Simulation summary

Calculations on the band of the scissor of CH2 bonded to two C (mixed with the antisymmetric deformation of CH3 bonded to C; one mode per cell) at the reacting site after the step O-H* + O-Si(nPr)Cl2* → (O)2Si(nPr)Cl* + HCl (earlier: Si(nPr)Cl3 binds at O-H and loses Cl as HCl) on a-SiO2 (4.1 OH/nm²) (1.5 nm² surface cell) with PBEsol (remark: not checked against measurements; one small patch, and a learned potential made the glass; the product may have lower forms) yield an out-of-plane IR intensity per cell of 0.6 km/mol.
With PBE0-D3(BJ), we obtain for the gas-phase reaction Cu(Me-amd) + H2O → Cu(OH) + HMe-amd (Me-amd: N,N'-dimethylacetamidinato) (remark: not checked against measurements) a reaction entropy at a temperature of 298 K and a pressure of 1 bar of 19 J/(mol K).
With r²SCAN, we obtain for NbAl3 (I4/mmm) (D022 structure, under a constant hydrostatic pressure of 4 GPa, in tension along [100], other stresses relaxed, stress and strain counted from the hydrostatic state) (remark: past the first instability in r2SCAN) a Nb-Al bond length (most elongated bond of this type) under a tensile strain of 15% of 3.062 angstrom, a Nb-Al bond length (most elongated bond of this type) under a tensile strain of 16.2% of 3.085 angstrom and a Nb-Al bond length (most elongated bond of this type) under a tensile strain of 17.5% of 3.119 angstrom.
Calculations on H transfer to the surface (SiH3N(CH3)2* → SiH2N(CH3)2* + H*) on the Si-terminated C54-TiSi2(111) slab with a preadsorbed Si adlayer of 8.8 atoms nm⁻² (supercell area of 1.36 nm²) with optB88-vdW//rev-vdW-DF2 (remark: not checked against measurements) yield a ΔrE for separately adsorbed species of -0.24 eV.